DFT results

Compound  System  Theory  Remark  Result
gaseous BCl2(NHtBu)  name: (tert-butylamino)dichloroborane  ωB97X-D3(BJ)  -  vibrational zero-point energy 4.012 eV
NH2/NH-terminated β-Si3N4(0001) (6.0 NH2 nm⁻², 6.0 NH nm⁻²)  band of the antisymmetric N-H stretch of weakly hydrogen-bonded NH2 bonded to Si (3 modes per cell) at the reacting site before the step N-H* + Hf(OMe)4 → N-Hf(OMe)3* + MeOH, supercell cross-section 1.5 nm²  rev-vdW-DF2  not checked against measurements  infrared intensity I_⊥ (per cell, field perpendicular to the surface plane) 11 km/mol